First-principles data

[HSE06] LaCrO₄Cl [C2/m, No. 12]: calculated electronic band gap = 2.87 eV
[r²SCAN] Sc3CoAl3Si2 [P-62m]: Sc 3d electron count per atom (filled states) = 1.9, occupied Sc 3d band center relative to the Fermi level = -2.31 eV, Co 3d electron count per atom (filled states) = 8.0, occupied Co 3d band center relative to the Fermi level = -1.81 eV, Al 3p electron count per atom (filled states) = 2.4, occupied Al 3p band center relative to the Fermi level = -3.84 eV
[HSE06] Tl₃Pu₂ZrTe₆ [C2/m, No. 12]: calculated Eg^dir = 0.57 eV
[r²SCAN] Pd₂PtAu₂ [C2/m, No. 12]: ρλ along the worst axis = 12.3 ×10⁻¹⁶ Ω m², current spin polarization = -2 %